Computed values

Within Boltzmann equation in r2SCAN+U, Ge1 Ni1 O7 Si2 [P1] (temperature: 300) (remark: without scattering by spins) is found to have a mean lattice thermal conductivity at 300 K by the Boltzmann equation in r2SCAN+U of 10.46 W/(m K), a lattice thermal conductivity in r2SCAN+U at 300 K in the worst direction of 9.80 W/(m K) and a ratio of the best direction's lattice thermal conductivity to the worst's at 300 K by the Boltzmann equation in r2SCAN+U of 1.15.